anatase TiO2 (I4_1/amd), yttrium substitutional on titanium paired with interstitial hydrogen, charge +1, spin 1/2, about Cs symmetry, nucleus: Y with 6 O at 2.14 to 2.34 Å, part of the defect, 2.34 Å from the atom with the most spin by HSE06 hybrid DFT (remark: a lower, rearranged state exists; the isotropic part lacks core polarization) → smallest-magnitude principal value of the ⁸⁹Y hyperfine tensor 3.91 MHz, ⁸⁹Y principal hyperfine coupling constant (intermediate in magnitude) 5.00 MHz, ⁸⁹Y principal hyperfine coupling constant (largest in magnitude) 5.52 MHz